{"compound": "Br-covered Ge(111)", "system": "reaction H2(g) + Br* → H* + HBr(g) (exchange with a surface group; the two bonds swap partners) at a surface Ge atom, 1.25 nm² cell", "method": "rev-vdW-DF2//r²SCAN+rVV10", "remark": "not checked against measurements; a higher saddle may lie on the way", "activation barrier (from the adsorbed state) [eV]": 1.36, "transition-state energy (relative to the separated reactants) [eV]": 2.00, "reverse barrier (from the adsorbed products) [eV]": 1.52, "overall barrier (largest rise from any state to a later one, desorption included) [eV]": 2.00}
{"compound": "hydrogen-covered Si(001)-(2×1) surface, apart from the reaction site, with one carbon atom directly underneath that site", "system": "reaction SiH2Cl2(g) → SiH2Cl* + Cl* (dissociative adsorption) at the two atoms of one dimer (bare Si and bare Si), 2.36 nm² cell", "method": "rev-vdW-DF2//r²SCAN+rVV10", "remark": "r2SCAN+rVV10 missed its lab check on barriers", "activation barrier (from the adsorbed state) [eV]": 0.07, "transition-state energy (relative to the separated reactants) [eV]": -0.37, "reverse barrier [eV]": 1.95, "overall barrier (largest rise from any state to a later one) [eV]": 0.07}
{"compound": "alpha-cristobalite SiO2 (101) surface, single silanol coverage 4.9 /nm²", "system": "reaction O-InMe2* + O3 → O-InMe(CH2-OOOH)* (oxidant's insertion; following O-H* + InMe3 → O-InMe2* + CH4; the grafted In is bonded to one O and one OH of the surface), 1.63 nm² cell", "method": "r²SCAN+rVV10", "remark": "not checked against measurements; an electron probably moves on adsorption; one determinant describes ozone poorly; the surface has already gained unpaired spins", "activation barrier (from the adsorbed state) [eV]": 1.09, "overall barrier (largest rise from any state to a later one) [eV]": 1.09}
{"compound": "hydrogen-passivated (2×1) reconstruction of the silicon (001) surface, outside the reaction site", "system": "reaction Cl* + H* → HCl(g) (recombinative desorption; both atoms leave one Ge atom) with both atoms from the first of two neighbouring top atoms that aren't dimerised (GeH-Cl and GeH-H), 2.36 nm² cell", "method": "ωB97M-V//r²SCAN+rVV10 with a CCSD(T) cluster correction", "remark": "r2SCAN+rVV10 missed its lab check on barriers", "activation barrier [eV]": 2.16, "reverse barrier (from the adsorbed products) [eV]": 0.76}
{"compound": "otherwise H-covered Si(001)-2×1", "system": "reaction SiH2Cl2(g) → SiH2Cl* + Cl* (dissociative adsorption) at neighbouring atoms of two dimers in one row (bare Ge and bare Ge), 2.36 nm² cell", "method": "HSE06-D3(BJ)//r²SCAN+rVV10", "remark": "r2SCAN+rVV10 missed its lab check on barriers; a barrierless path may exist", "activation barrier (from the adsorbed state) [eV]": 0.19, "transition-state energy (relative to the separated reactants) [eV]": -0.39, "reverse barrier [eV]": 1.61, "overall barrier (largest rise from any state to a later one) [eV]": 0.19}
{"compound": "bare AlN(10-10)", "system": "etch step Br2(g) → Br (on 1 Al and 1 N) + Br (on 1 Al) (Br2 breaking its Br-Br bond), 0.93 nm² cell", "method": "RPBE//r²SCAN+rVV10", "remark": "not checked against measurements; a lower path may exist", "activation barrier (from the adsorbed state) [eV]": 0.20, "transition-state energy (relative to the separated reactants) [eV]": -0.73, "reverse barrier [eV]": 0.97}
{"compound": "bare ruthenium(0001)", "system": "reaction HCOOH → CHO2* + H* (by C-H scission), 1.01 nm² cell", "method": "RPBE//r²SCAN+rVV10", "remark": "r2SCAN+rVV10 missed its lab check on barriers; a lower path may exist; the saddle may be that of another motion", "activation barrier (from the adsorbed state) [eV]": 0.62, "transition-state energy (relative to the separated reactants) [eV]": 0.46}
{"compound": "otherwise hydrogen-covered (0001) face of GaN subjected to −3.0% strain parallel to the surface", "system": "reaction CH3* + H* → CH4(g) (recombinative desorption) at two neighbouring top atoms (Ga-CH3 and Ga-H), H on three top atoms in four, 0.99 nm² cell", "method": "HSE06-D3(BJ)//r²SCAN+rVV10", "remark": "r2SCAN+rVV10 missed its lab check on barriers", "activation barrier [eV]": 2.62, "reverse barrier (from the adsorbed products) [eV]": 0.42}
{"compound": "bare copper(111)", "system": "reaction Ru(EtCp)2 → Ru(EtCp)* + EtCp* (Ru(EtCp)2 = bis(ethylcyclopentadienyl)ruthenium) at a full inhibitor layer of CF3COOH (bound by CF3COOH → C2O2F3* + ½ H2; 6.1 per nm²), less one molecule per cell,, 1.48 nm² cell", "method": "rev-vdW-DF2//r²SCAN+rVV10", "remark": "not checked against measurements; a surface atom is drawn up, over an unknown barrier; from a constrained structure, not a true saddle; the adsorbed precursor is ionized, so this holds only at about one per cell; the inhibitors move aside, over an unknown barrier", "activation barrier (from the adsorbed state) [eV]": 4.38}
{"compound": "β-Si3N4(0001) bearing 6.0 NH2 groups and 6.0 NH groups per nm²", "system": "reaction N-Hf(C5H5)(NMe2)2* + NH3 + NH3 → N-Hf(C5H5)(NH2)(NMe2)* + HNMe2 + NH3 (co-reactant's ligand exchange; following N-H* + HfCp(NMe2)3 → N-Hf(C5H5)(NMe2)2* + HNMe2; the grafted Hf is bonded to one NH of the surface), 1.50 nm² cell", "method": "rev-vdW-DF2//r²SCAN+rVV10", "remark": "r2SCAN+rVV10 missed its lab check on barriers", "activation barrier (from the adsorbed state) [eV]": 0.90, "transition-state energy (relative to the separated reactants) [eV]": 0.18, "reverse barrier (from the adsorbed products) [eV]": 0.43}
{"compound": "adsorbate-free MgO(100)", "system": "etch step SOCl2(g) → Cl (on 1 Mg) + SOCl (on 2 Mg and 1 O) (SOCl2 breaking its S-Cl bond), 1.41 nm² cell", "method": "r²SCAN+rVV10", "remark": "not checked against measurements; a lower path may exist", "activation barrier (from the adsorbed state) [eV]": 0.72, "transition-state energy (relative to the separated reactants) [eV]": -0.07, "reverse barrier [eV]": 1.39, "overall barrier (largest rise from any state to a later one) [eV]": 0.72}
{"compound": "hydroxylated monoclinic ZrO2(-111) with 4.5 bridging OH nm⁻²", "system": "reaction C5H7O2* + H2O → Hacac + OH* at a full inhibitor layer of acetylacetone (enol) (bound by Hacac + OH* → C5H7O2* + H2O; 3.0 per nm²), 1.33 nm² cell", "method": "optB88-vdW//r²SCAN+rVV10", "remark": "r2SCAN+rVV10 missed its lab check on layers' densities and losses", "activation barrier (from the adsorbed state) [eV]": 1.44, "transition-state energy (relative to the separated reactants) [eV]": 0.66, "reaction energy (from the separated reactants to the separated products) [eV]": 1.00}
{"compound": "hydroxylated m-HfO2(001) with 7.6 bridging OH groups per nm²", "system": "reaction O-H* + (O)2Hf(NEtMe)2* → (O)3Hf(NEtMe)* + HNEtMe (later ligand exchange; following O-H* + Hf(NEtMe)4 → O-Hf(NEtMe)3* + HNEtMe and then O-H* + O-Hf(NEtMe)3* → (O)2Hf(NEtMe)2* + HNEtMe; the grafted Hf is bonded to three O of the surface), 1.06 nm² cell", "method": "rev-vdW-DF2//r²SCAN+rVV10", "remark": "r2SCAN+rVV10 missed its lab check on barriers; may be largely strain", "activation barrier [eV]": 0.66, "reverse barrier (from the adsorbed products) [eV]": 1.21, "overall barrier (largest rise from any state to a later one, desorption included) [eV]": 1.14}
{"compound": "a-Al2O3 (7.2 OH/nm²)", "system": "reaction O-H* + MoCl5 → O-MoCl4* + HCl at a full inhibitor layer of acetylacetone (enol) (bound by Hacac + OH* → C5H7O2* + H2O; 3.6 per nm²), 1.11 nm² cell", "method": "rev-vdW-DF2//r²SCAN+rVV10", "remark": "not checked against measurements; a surface atom is drawn up, over an unknown barrier; an unconfirmed saddle; one patch of a glass that a learned potential made; the adsorbed precursor is ionized, so this holds only at about one per cell; the slab has a lower form", "activation barrier (from the adsorbed state) [eV]": 1.93}
{"compound": "anatase TiO2(001) hydroxylated to 4.7 terminal OH per nm²", "system": "etch step HBr(g) → Br (on 1 Ti) + H (on 1 O) (HBr splitting its H-Br bond, starting over Ti and O), 1.28 nm² cell", "method": "HSE06-D3(BJ)//r²SCAN+rVV10", "remark": "not checked against measurements", "activation barrier (from the adsorbed state) [eV]": 0.18, "transition-state energy (relative to the separated reactants) [eV]": -0.17, "reverse barrier [eV]": 0.42, "overall barrier (largest rise from any state to a later one) [eV]": 0.18}
{"compound": "hydroxylated hexagonal La2O3(0001), with 10.0 OH per nm²", "system": "reaction OH* + aniline → NHPh* + H2O, 1.20 nm² cell", "method": "rev-vdW-DF2//r²SCAN+rVV10", "remark": "r2SCAN+rVV10 missed its lab check on barriers; includes a rearrangement of the surface; the slab has a lower form; the surface has many forms, and lower ones may exist", "activation barrier (from the adsorbed state) [eV]": 0.34}
{"compound": "HfF4(100)", "system": "ligand transfer F* + BCl3 → Cl* + BFCl2, which hands Cl to a top Hf atom (originally bonded to 6 F), 1.52 nm² cell", "method": "r²SCAN+rVV10", "remark": "this method missed its lab check on barriers", "activation barrier (from the adsorbed state) [eV]": 0.29, "transition-state energy (relative to the separated reactants) [eV]": -0.31, "reverse barrier (from the adsorbed products) [eV]": 0.33, "overall barrier (largest rise from any state to a later one, desorption included) [eV]": 0.29}
{"compound": "amorphous SiOCN with 11% H (modelled as Si40O40N18C10H14)", "system": "reaction Si-C + HF → Si-F + H-C of one molecule with one Si-C bond, at the bond with the lowest transition state found", "method": "r²SCAN on r²SCAN+rVV10 geometries", "remark": "barely checked against measurements; the glass is a bond-switching model; probably about 0.2 eV too low, to judge by coupled cluster on molecules", "activation barrier (from the molecule's lowest state beside the bond) [eV]": 1.12}